formula & space group & system & method & result \\
\hline
CePdIn4 & #63 & (111) surface plane & r2SCAN meta-GGA & surface formation energy 0.9 J m-2 \\
Ti$_{5}$Ge$_{3}$ & P6$_{3}$/mcm & - & r2SCAN meta-GGA & incompressibility 139 GPa \\
Ti$_{3}$ScN$_{4}$ & R$\bar{3}$m & - & r2SCAN meta-GGA & ΔH$_{f}$ -2.0 eV atom⁻¹ \\
IrNiO$_{4}$ & Cmmm & - & r2SCAN, with independent particles & thin-film extinction coefficient (k) at λ = 248 nm 0.87; 248 nm refractive index (RI) of the film 2.14 \\
Zn$_{3}$Pt & I4/mmm & - & r2SCAN meta-GGA & fraction of the positive contribution to thermal expansion canceled by modes with negative Grüneisen parameters at 300 K (r2SCAN) 0.00 %; fully quasi-harmonic mean linear thermal expansivity at T = 300 K computed with r2SCAN 17.1 ppm/K; absolute difference between the r2SCAN mean linear thermal expansion coefficient at 300 K and 21 × 10⁻⁶/K 5.6 ppm/K \\
ScYO$_{3}$ & Pnma & - & an optimally tuned hybrid (PBE-based) & tuned fraction of short-range exact exchange 27.0 %; spatial spread of the Wannier orbital on which the hybrid functional is tuned 1.19 Å² \\
MgTi3N4 & Cmmm & - & r2SCAN meta-GGA & r2SCAN Fermi-surface spread of the superconducting gap Δ$_{k}$, including any spin-orbit correction 62 %; defect-free London length λ$_{L}$ calculated with r2SCAN, including the spin-orbit correction if any 49 nm; r2SCAN superconducting coherence length in the clean limit, including any spin-orbit correction 85 nm; product λ⟨ω²⟩ of EPC constant and mean square phonon frequency in r2SCAN, with any SOC correction 1100 meV²; ω$_{ln}$ 32.6 meV \\
ordered Mg$_{0.5}$Cd$_{0.5}$GeP$_{2}$ & I$\bar{4}$ & - & HSE06 hybrid DFT & magnetic moment per atom 0.0 Bohr magnetons per atom \\